1. Co2Ni3Al2 in C2/m: HISS average DOS within approximately ±0.2 eV of the Fermi level 0.285 states/eV per atom, spin polarization P close to the Fermi level -13.93 %
2. MgNi2Si2, (100) slab, around 11 Å in thickness, indices relative to the ordered structure's axes, outermost Mg exchanged for Sc: r2SCAN meta-GGA average DOS within approximately ±0.2 eV of the Fermi level 0.505 states/eV per atom
3. YZr2Ga(110) surface in Cmcm, #63, 8.3 Å thick film: HSE06 hybrid DFT average DOS within approximately ±0.2 eV of the Fermi level 0.733 states/eV per atom
4. HfVO4, (001) slab, thickness ≈ 10 Å, indexed as {110} in the underlying tetragonal cell, Se substituted for the outermost O: DFT-LDA (remark: doubtful) average DOS within approximately ±0.2 eV of the Fermi level 0.480 states/eV per atom, spin polarization P close to the Fermi level 93.29 %
5. Ag5Al(010) surface in Cmmm, #65, 6.0 Å thick film: HSE06 hybrid DFT average DOS within approximately ±0.2 eV of the Fermi level 0.351 states/eV per atom
6. Ta3W4(101) surface in I4/mmm, #139, 9.5 Å thick film: r2SCAN meta-GGA average DOS within approximately ±0.2 eV of the Fermi level 0.884 states/eV per atom
7. Pt2Cu(100) surface in Cmcm, #63, 3.8 Å thick film: r2SCAN meta-GGA average DOS within approximately ±0.2 eV of the Fermi level 1.312 states/eV per atom
8. Lu2Ni2In in P4/mbm: r2SCAN+SOC (remark: doubtful) average DOS within approximately ±0.2 eV of the Fermi level 0.579 states/eV per atom
9. TaNiAl2, (110) film, about 8 Å thick (on the ordered crystal's own axes): HSE06 hybrid DFT average DOS within approximately ±0.2 eV of the Fermi level 0.384 states/eV per atom
10. MgLa3Zn4(10-10) surface in R-3m, #166, 5.8 Å thick film: HSE06 hybrid DFT average DOS within approximately ±0.2 eV of the Fermi level 0.723 states/eV per atom
11. Nb3TiC2Ge2(11-20) surface in P3m1, #156, 7.9 Å thick film: HSE12s average DOS within approximately ±0.2 eV of the Fermi level 0.412 states/eV per atom
12. Y6Al2C in Fm-3m, #225: DFT (PBEsol) average DOS within approximately ±0.2 eV of the Fermi level 0.656 states/eV per atom, shear modulus (VRH average) 45.40 GPa, Young's modulus (Voigt–Reuss–Hill average) 109.8 GPa, C11 116.0 GPa, C12 36.35 GPa, C44 49.53 GPa
13. Ag2Cu7(101) surface in I4/mmm, #139, 10.9 Å thick film: DFT-LDA average DOS within approximately ±0.2 eV of the Fermi level 0.296 states/eV per atom
14. BaSn2Ge2 in I4/mmm, #139: DFT (PBEsol) average DOS within approximately ±0.2 eV of the Fermi level 0.368 states/eV per atom
15. MgAg8Sn2(110) surface in C2/m, #12, 7.9 Å thick film: DFT-LDA average DOS within approximately ±0.2 eV of the Fermi level 0.452 states/eV per atom
16. MgAg2Cu, (100) film, about 10 Å thick ({110} on the underlying tetragonal axes), with Pd for the outermost Ag: r2SCAN meta-GGA (remark: doubtful) average DOS within approximately ±0.2 eV of the Fermi level 0.290 states/eV per atom